| Formula | Space group | Functional | Effective mass of electrons [m_0] |
|---|---|---|---|
| manganese niobate | C2/m, no. 12 | TASK | 1.37 |